Crystal & Case & Functional & Remark & Result \\
\hline
the reaction MoO2(CH3)I* → MoO2I* + CH3* on Mo(110) & - & rev-vdW-DF2 & this method puts whole depositions too far uphill; a bond is so stretched that an adsorbate may be little more than its pieces & reaction energy at infinite separation of the adsorbed species -0.59 eV \\
amorphous SiO$_{2}$ with 4.1×10¹⁴ OH/cm² & reaction O-H* + Hf(MeCp)2Me2 → O-Hf(MeCp)2Me* + CH4 (Hf(MeCp)2Me2 = dimethylbis(methylcyclopentadienyl)hafnium), simulation cell cross-section 1.45 nm² & optB88-vdW//r2SCAN+rVV10 & not checked against measurements; one patch of a glass that a learned potential made; the slab has a lower form & reaction energy with the products still adsorbed, referenced to the separated reactants -3.02 eV; overall energy change of reaction from isolated reactants to isolated products -2.80 eV; desorption energy E$_{des}$ of the gas-phase product 0.23 eV \\
reaction cyclo[CH(SiCl)CHCHCHCH]* → cyclo[CH(Si)CHCHCHCH]* + Cl* on Si/Ti-terminated C54-TiSi2(131) (axes a < b < c) & - & rev-vdW-DF2 & not checked against measurements & reaction energy at infinite separation of the adsorbed species -0.89 eV \\
reaction CH3C(CH2)C(CH3)CH2O* → dmbd* + O* on Ru(10-15) & dmbd: 2,3-dimethylbutadiene & optB88-vdW//rev-vdW-DF2 & not checked against measurements & reaction energy at infinite separation of the adsorbed species -1.21 eV \\
decomposition of SiF$_{2}$I* into SiFI* and F* over Ni/Si-terminated NiSi(010) (lattice constants ordered b < a < c) & - & rev-vdW-DF2 & not checked against measurements & reaction energy at infinite separation of the adsorbed species -0.63 eV \\
Cl-covered Ta(110) (3.3 Cl atoms per nm² on the terrace) & etch step *TaCl + *Cl → TaCl2(g) (the Ta is an adatom, and takes Cl from the terrace), 1.23 nm^2 surface supercell & rev-vdW-DF2//r2SCAN+rVV10 & not checked against measurements & reaction energy to the adsorbed products, before desorption -0.15 eV \\
CH$_{3}$CH(CH$_{3}$)OH(a) → CH$_{3}$CH(CH$_{2}$)OH(a) + H(a) on the Ir(111) facet & - & RPBE//rev-vdW-DF2 & not checked against measurements & reaction energy at infinite separation of the adsorbed species 0.07 eV \\
CHCHCHCHCCHCHCH* dissociation into CHCHCHCHC* and CHCHCH* on the Al-terminated θ-CuAl$_{2}$(001) surface & - & rev-vdW-DF2 & not checked against measurements & reaction energy at infinite separation of the adsorbed species -0.10 eV \\
the reaction MoO(NH2)Cl3* → MoO(NH)Cl3* + H* on Mo/N-terminated β-Mo2N(001) & - & optB88-vdW//rev-vdW-DF2 & this method puts whole depositions too far uphill & reaction energy at infinite separation of the adsorbed species 0.29 eV \\
the reaction Al(N(CH3)2)Cl2* → Al(N(CH3)2)Cl* + Cl* on Al/Rh-terminated RhAl(110) & - & RPBE//rev-vdW-DF2 & this method puts whole depositions too far uphill & reaction energy at infinite separation of the adsorbed species -0.15 eV \\
Si$_{0.5}$Ge$_{0.5}$(100)(2×1)-H with all dimer atoms singly H-terminated & reaction Si-H* + SiH3(NiPr2) → Si-SiH3* + HNiPr2 (ligand exchange on a hydrogen-ended surface), periodic surface cell, 1.22 nm² & ωB97M-V//r2SCAN+rVV10 & not checked against measurements; one random arrangement of the alloy; the by-product is still bonded & reaction energy from separated reactants to adsorbed products, before desorption -0.05 eV; desorption energy E$_{des}$ (gaseous product) 0.10 eV \\
2×1-reconstructed Si(100) with both atoms of each dimer terminated by one H apiece & reaction HfCp(OMe)3 → Hf(C5H5)(OMe)2* + OMe* (opening one of the surface's Si-Si bonds; HfCp(OMe)3 = (cyclopentadienyl)trimethoxohafnium), simulation cell cross-section 1.18 nm² & rev-vdW-DF2//r2SCAN+rVV10 & not checked against measurements & reaction energy with the products still adsorbed, referenced to the separated reactants 1.09 eV \\
amorphous carbon-doped silicon oxide (SiCOH) with a methyl/Si molar ratio of one third (represented by Si$_{30}$C$_{10}$O$_{55}$H$_{30}$) & reaction Si-CH3 + H2O → Si-OH + CH4 of one molecule with one Si-CH3 bond, one bond chosen for a low TS, 1.83 Å long, coordination 3 O + 1 C at the attacked Si and 3 H + 1 Si at the leaving C, angles to the bond at that C 110°, 111°, 112° & PBE0-D3(BJ) on r2SCAN+rVV10 geometries & the same calculation in r2SCAN+rVV10 missed its lab check on reaction energies; the glass is a bond-switching model & ΔE$_{rxn}$ (vs. free molecule + empty glass, by-product removed to the gas phase, negative = favourable) -1.16 eV \\
Al(N(CH$_{3}$)$_{2}$)3I* → Al(N(CH$_{3}$)$_{2}$)3* + I* on the Al/Sc-terminated Al$_{3}$Sc(111) surface & - & rev-vdW-DF2 & this method puts whole depositions too far uphill & reaction energy at infinite separation of the adsorbed species -0.31 eV \\
Al–F bond cleavage AlF* → Al* + F* on the Al/Ni-terminated (110) face of NiAl & - & rev-vdW-DF2 & this method puts whole depositions too far uphill & reaction energy at infinite separation of the adsorbed species 1.30 eV \\
CHCHCHCHCH_ad → CHCHCCHCH_ad + H_ad on PtSi (011) (Si-terminated, axes b < a < c) & - & r2SCAN+rVV10//rev-vdW-DF2 & not checked against measurements & reaction energy at infinite separation of the adsorbed species -0.16 eV \\
MoF$_{5}$* + SiCl$_{3}$* → MoF$_{4}$* + SiCl$_{3}$F* on Mo$_{3}$Si(110) (Si termination) & - & rev-vdW-DF2 & this method puts whole depositions too far uphill; a bond is so stretched that an adsorbate may be little more than its pieces & reaction energy at infinite separation of the adsorbed species 0.15 eV \\
reaction SiCl* + H* → HCl* + Si* on Si-terminated tetragonal MoSi2(112) precovered with 7.3 Si per nm² & cell cross-section 1.24 nm^2 & optB88-vdW//rev-vdW-DF2 & not checked against measurements; the surface itself rearranges; the layer rearranges into a lower form than its reference; the search may have missed a lower arrangement of the layer & reaction energy at infinite separation of the adsorbed species 1.55 eV \\
the reaction CH3F* → CH3* + F* on W(110) & - & optB88-vdW//rev-vdW-DF2 & not checked against measurements & reaction energy at infinite separation of the adsorbed species -2.12 eV \\
the reaction Ta(NH)Br3* → TaBr3* + NH* on N-terminated ε-TaN(10-11) & - & optB88-vdW//rev-vdW-DF2 & this method puts whole depositions too far uphill & reaction energy at infinite separation of the adsorbed species -0.24 eV \\
hydroxylated monoclinic ZrO$_{2}$ ($\bar{1}$11) surface with a bridging OH density of 4.5 nm⁻² & reaction O-[C4H12NSi]* + Hf(NMe2)4 → O-Hf(NMe2)3* + [C4H12NSi]NMe2* (Hf(NMe2)4 = tetrakis(dimethylamido)hafnium) at a full inhibitor layer of bis(dimethylamino)dimethylsilane (bound by SiMe2(NMe2)2 + H* → SiC4H12N* + C2H7N; 2.3 per nm²), less one molecule per cell,, simulation cell cross-section 1.33 nm² & r2SCAN+rVV10 & not checked against measurements & reaction energy with the products still adsorbed, referenced to the separated reactants 0.37 eV \\
amorphous SiO$_{2}$ (OH/Si = 1/6, modeled as Si$_{36}$O$_{75}$H$_{6}$) & reaction Si-O + NH3 → Si-NH2 + H-O of one molecule with one Si-O bond, for one 1.63 Å Si–O bond chosen for its low-energy transition state, attacked Si coordinated by 4 O, leaving O by 2 Si, Si–O–Si angle 138° & r2SCAN+rVV10 & this method missed its lab check on reaction energies; the glass is a bond-switching model & ΔE$_{rxn}$ (vs. free molecule + empty glass, negative = favourable) 0.00 eV \\
dissociation of cyclo[CH$_{2}$CH$_{2}$CH$_{2}$CHCH]* into cyclo[CH$_{2}$CH$_{2}$CHCHCH]* and H* on the Si-terminated (011) surface of MnP-type RhSi (axes b < a < c) & - & RPBE//rev-vdW-DF2 & not checked against measurements & reaction energy at infinite separation of the adsorbed species 0.15 eV \\
amorphous Si3N4 with 4.3 NH2 and 4.3 NH per nm² & reaction N-H* + HfCl4 → N-HfCl3* + HCl at a full inhibitor layer of butyltrihydroxysilane (bound by Si(nBu)(OH)3 + NH2* → SiC4H11O3* + NH3; 3.4 per nm²), less one molecule per cell,, 1.16 nm² cell & optB88-vdW//r2SCAN+rVV10 & not checked against measurements; its edge-sharing tetrahedra may be unusually reactive; one patch of a glass that a learned potential made; the reference layer relaxed to a lower form; the separated products may be too high; the slab has a lower form & overall energy change of reaction from isolated reactants to isolated products 0.60 eV \\
reaction CO* → C* + O* on Rh(111) precovered with 4.0 CHC per nm² & cell cross-section 1.01 nm^2 & r2SCAN+rVV10//rev-vdW-DF2 & not checked against measurements; the surface itself rearranges; the layer rearranges into a lower form than its reference; the slab's lower magnetic state isn't used & reaction energy at infinite separation of the adsorbed species 1.69 eV \\
otherwise clean GaN(10$\bar{1}$0) surface & reaction NH2* → NH* + H* (decomposition of an adsorbed fragment; the group's H moves to a surface N atom that is three or more bonds from its site, and its N atom bonds to a surface Ga atom that is two bonds from its site) at two bonded surface atoms (Ga-NH2 and N-H), periodic surface cell, 1.32 nm² & HSE06-D3(BJ)//r2SCAN+rVV10 & not checked against measurements & reaction energy 0.36 eV \\
hydrogenated amorphous silicon carbonitride (SiCN:H) with 39% H (modelled as Si36N22C28H54) & reaction Si-C + H2S → Si-SH + H-C of one molecule with one Si-C bond, lowest found in a search over such bonds & r2SCAN on r2SCAN+rVV10 geometries & the same calculation in r2SCAN+rVV10 missed its lab check on reaction energies; the glass is a bond-switching model & ΔE$_{rxn}$ (vs. free molecule + empty glass, negative = favourable) -1.42 eV \\
amorphous Al$_{2}$O$_{3}$ with 7.2×10¹⁴ OH/cm² & reaction OH* + APTES → C9H22NO3Si* + H2O (APTES = (3-aminopropyl)triethoxysilane), simulation cell cross-section 1.11 nm² & ωB97M-V//r2SCAN+rVV10 & not checked against measurements; one patch of a glass that a learned potential made; the slab has a lower form & reaction energy with the products still adsorbed, referenced to the separated reactants -1.59 eV; overall energy change of reaction from isolated reactants to isolated products -0.64 eV; desorption energy E$_{des}$ of the gas-phase product 0.96 eV \\
SiH$_{3}$SiH$_{2}$SiH$_{2}$_ads → SiH$_{2}$SiH$_{2}$_ads + SiH$_{3}$_ads step on the Ru/Si-terminated surface of CsCl-type RuSi(110) & - & r2SCAN+rVV10//rev-vdW-DF2 & not checked against measurements; an adsorbate has partly split; a bond is so stretched that an adsorbate may be little more than its pieces & reaction energy at infinite separation of the adsorbed species 0.12 eV \\
surface reaction Al(CH$_{3}$CH(CH$_{2}$)CH$_{3}$)3(ads) + TiF$_{4}$(ads) → Al(CH$_{3}$CH(CH$_{2}$)CH$_{3}$)3F(ads) + TiF$_{3}$(ads) on Al-terminated γ-TiAl(110) & - & rev-vdW-DF2 & this method puts whole depositions too far uphill & reaction energy at infinite separation of the adsorbed species 0.25 eV \\
*CH$_{3}$OH → *CH$_{3}$ + *OH on the Si-terminated (10$\bar{1}$2) facet of TaSi$_{2}$ & - & optB88-vdW//rev-vdW-DF2 & not checked against measurements & reaction energy at infinite separation of the adsorbed species -1.65 eV \\